First-principles data

Crystal, Case, Method, Remark, Result
the gas-phase reaction Si(CH3)3(OCH3) + cyclo[OSiH2OSiH2OSiH2] → Si(CH3)3(OSiH2OSiH2OSiH2OCH3), second reactant: a molecular model of a siloxane ring of three Si; surface modeled: silica, ωB97X-D3(BJ), -, Hirshfeld charge on the less positive Si at the reaction site in the product 0.45 e; Hirshfeld charge on the more positive Si at the reaction site in the product 0.47 e
cyclopentadiene on the Ir(211) surface, -, r2SCAN+rVV10//rev-vdW-DF2, the same calculation in rev-vdW-DF2 missed its lab check on binding energies, "harmonic ΔG_ads at 200 °C, 10 Pa -2.34 eV; harmonic ΔG_ads at 300 °C, 10 Pa -2.06 eV; harmonic ΔG_ads at 400 °C, 10 Pa -1.78 eV"
isolated GaN(112̄0) slab of 10 cation planes built from the P6_3mc wurtzite phase, 1 NH₃ adsorbed on each surface per 29 Å² cell, r2SCAN+rVV10, not checked against measurements, polar displacement ratio u_mid/u_bulk (mid-film component along u_bulk) 100 %; mid-film cation–anion polar displacement (in-plane magnitude) 0.640 Å; out-of-plane polar displacement of cations relative to anions at the film centre (magnitude) 0.000 Å
the reaction BCl* → B* + Cl* on Mo(110), -, RPBE//rev-vdW-DF2, not checked against measurements, "energy change of the surface reaction, each species adsorbed on its own -0.43 eV"
"scandium- and tantalum-codoped HfO₂, space group Pbcn (No. 60), cation-site fractions 3.12% Sc and 3.12% Ta", "cell and ions relaxed to zero stress, single Hf₃₀ScTaO₆₄ SQS cell", r2SCAN meta-GGA, not checked against measurements, "shortest pseudocubic lattice parameter 4.898 Å; pseudocubic lattice parameter b_pc, with a_pc ≤ b_pc ≤ c_pc 5.218 Å; long-axis lattice parameter of the pseudocubic cell 5.736 Å"
cubic Y₂O₃, "H interstitial (Hᵢ), lowest-energy state along the hop path", DFT (PBEsol), not checked against measurements, relaxation volume in charge state +1 with the Fermi level at the valence band maximum 2.5 Å3; relaxation volume in charge state +1 with the Fermi level at the conduction band minimum 6.6 Å3
gaseous Sb(SMe)3, -, PBE0-D3(BJ), -, central-atom-to-ligand Sb-S distance 2.416 Å; partial charge on the central Sb from IAO population analysis 0.66 e; Bader charge of the central Sb atom 1.14 e
rutile SnO₂, "Al incorporated on the Sn sublattice (AlSn), direction-averaged, defect charge -1, carrier-phonon scattering not included", PBEsol (partly with r2SCAN force constants) + T-matrix and Boltzmann transport, the same calculation in r2SCAN missed its lab check on dopants that give free carriers; the defect's scattering is probably a little low, defect concentration for a 10% reduction in lattice thermal conductivity at 300 K 4.9e+19 cm⁻³; defect concentration for a 50% reduction in lattice thermal conductivity at 300 K 7.3e+20 cm⁻³
amorphous Ga-Zn oxide (Ga:Zn = 1:1), "O atom (neighbours Ga at 1.88 Å (which has 3 O), Ga at 1.91 Å (4 O), Zn at 2.11 Å (4 O); 2.83 Å from the defect) at an O vacancy holding one H (charge 0; as H on metal; the missing O was bonded to 1 Ga and 3 Zn; nearest metals Zn at 2.0 Å, Zn at 2.0 Å, Ga at 2.0 Å, Zn at 2.1 Å and Zn at 3.6 Å)", HSE06 on r2SCAN geometries, a learned potential made the glass; this form is never the stable one in HSE06, N_s↑ − N_s↓ in the atom's PAW sphere 0.012 electrons; p spin population ρ_p inside the atom's PAW sphere 0.085 electrons
amorphous InGaZnO_x (In/Ga/Zn molar ratio 2/1/1), "In atom (bonded to 5 O; 2.09 Å from the defect) at an O vacancy (charge +2; the missing O was bonded to 3 In and 1 Zn; nearest metals In at 2.1 Å, In at 2.4 Å, Zn at 2.5 Å, In at 2.8 Å and Zn at 3.1 Å)", r2SCAN meta-GGA, "such values missed their lab check, which had only other elements; a learned potential made the glass; includes a lasting rearrangement of the glass", quadrupole coupling constant C_Q of ¹¹⁵In -185 MHz; asymmetry parameter of the nuclear quadrupole interaction 0.49
low-density amorphous InGaZnO₄ (4.75 g/cm³), "Ga atom (bonded to 4 O; 2.30 Å from the defect) at interstitial H (charge -1; as a hydroxyl; nearest metals Ga at 2.3 Å, Zn at 2.5 Å, Ga at 2.7 Å, Ga at 2.8 Å and Zn at 3.0 Å)", HSE06 on r2SCAN geometries, "such values missed their lab check; a learned potential made the glass; it may ionize in a larger cell; metals trap two of the electrons, and in HSE06 such forms are almost never as stable as charge +1; includes a lasting rearrangement of the glass", ⁷¹Ga C_Q -14.6 MHz
N on O's site in a stack of amorphous SiO2 between Pt(111) electrodes, "1.3 Å from the electrode's outer plane at interface 1, at a site bonded to 2 Pt + 1 Si, 9.9×10¹³ per cm²", r2SCAN meta-GGA, one site in one model, "Bader electrons gained by the electrode from the defect 0.00; nearest-neighbor distance of the N atom, to Si 1.78 Å; nitrogen Bader charge -1.27 e"